WNbSe3Te in P3m1, neutral Nb vacancy, 24-atom cell, from the pure elements / PET-OMat-S (machine-learned potential) (remark: doubtful: it includes the strain energy of another functional's geometry) / E$_{f}$: 4.2 eV
Al$_{3}$PAs$_{2}$ in I$\bar{4}$m2, neutral antisite As on the Al sublattice ($\mathrm{As_{Al}}$) (next to 4 As), 30-atom supercell, referenced to the pure elements / SevenNet-0 (machine-learned potential) / E$_{f}$: 1.6 eV
Ti$_{2}$ZrPb$_{3}$O$_{9}$ in Pm, neutral Pb vacancy ($\mathrm{V_{Pb}}$) (6-fold site), 30-atom supercell, referenced to the pure elements / vdW-DF-cx / E$_{f}$: 4.7 eV
Sn$_{3}$ZrS$_{8}$ in R$\bar{3}$m, neutral native Zr interstitial ($\mathrm{Zr_{i}}$), 24-atom supercell, referenced to the pure elements / DFT-PBE / E$_{f}$: -4.0 eV
BiSc$_{2}$O$_{4}$Cl in P4/mmm, neutral Li in an interstitial position ($\mathrm{Li_{i}}$), 32-atom supercell, referenced to the pure elements / MACE-MPA-0+D3(BJ) (machine-learned potential) / E$_{f}$: -1.6 eV
BiNbLi$_{2}$O$_{6}$ in R3, neutral antisite Bi on the Nb sublattice ($\mathrm{Bi_{Nb}}$), 40-atom supercell, referenced to the pure elements / PET-OMat-S (machine-learned potential) / E$_{f}$: 6.0 eV
AlGaP$_{2}$ in R3m, neutral Ga vacancy ($\mathrm{V_{Ga}}$), 28-atom supercell, referenced to the pure elements / DFT-PBEsol / E$_{f}$: 4.6 eV
ordered InGa0.5Al0.5O3 in P-6m2, No. 187, neutral O(i) defect, 30-atom host supercell, chemical potentials taken from the elemental phases / PBE+D3(BJ) (remark: doubtful: it includes the strain energy of another functional's geometry) / E$_{f}$: 1.9 eV
Mo$_{2}$S$_{2}$TeSe in P3m1, neutral antisite Mo on the Se sublattice ($\mathrm{Mo_{Se}}$) (site 2 of 2), 36-atom supercell, referenced to the pure elements / rev-vdW-DF2 / E$_{f}$: 4.6 eV
WS$_{2}$ in P6$_{3}$/mmc, neutral W vacancy ($\mathrm{V_{W}}$), in the tungsten-rich limit, using a cell of 24 atoms / PBE+D3(BJ) / E$_{f}$: 6.4 eV
2H-InCuO$_{2}$ in P6$_{3}$/mmc, neutral In vacancy ($\mathrm{V_{In}}$), 32-atom supercell, referenced to the pure elements / DFT-PBEsol / E$_{f}$: 6.1 eV
AlScO$_{3}$ in R32, neutral O vacancy ($\mathrm{V_{O}}$) (next to 2 Al), 40-atom supercell, referenced to the pure elements / DFT-PBEsol / E$_{f}$: 6.8 eV
IrO$_{2}$ in P4$_{2}$/mnm, neutral native O interstitial ($\mathrm{O_{i}}$), in the oxygen-rich limit, using a cell of 24 atoms / DFT (r2SCAN) / E$_{f}$: 3.7 eV
Zn$_{4}$CdMgO$_{6}$ in Cm, neutral native O interstitial ($\mathrm{O_{i}}$), 24-atom supercell, referenced to the pure elements / PBE+D3(BJ) (remark: doubtful: it includes the strain energy of another functional's geometry) / E$_{f}$: 1.7 eV
NiFe$_{2}$ in I4/mmm, neutral Fe vacancy ($\mathrm{V_{Fe}}$), 27-atom supercell at -0.5% equibiaxial strain parallel to (001), Fe-rich growth conditions / r2SCAN+rVV10 (remark: doubtful: it includes the strain energy of another functional's geometry) / E$_{f}$: 1.5 eV
Pt$_{2}$Mn$_{5}$Re in P4/mmm, neutral Pt vacancy ($\mathrm{V_{Pt}}$) (next to 12 Mn), 32-atom supercell, referenced to the pure elements / DFT-PBE / E$_{f}$: 3.6 eV